First-principles data

LDA on r2SCAN+rVV10 geometries run on tetragonal (P4mm) BaTiO3(001) sandwiched between short-circuited Pt(001) electrodes, TiO2-terminated film, 17 cation planes, fcc Pt electrodes clamped to the film lattice, abrupt monodomain model, top interface with a full layer of Sn on the outermost cation sites, polarization pointing into the top interface (remark: the same calculation in HSE06 missed its lab check) finished: electron barrier (interface that the polarization points away from) = 0.33 eV, electron barrier (interface that the polarization points toward) = 1.30 eV, hole barrier (interface that the polarization points away from) = 1.46 eV, hole barrier (interface that the polarization points toward) = 0.50 eV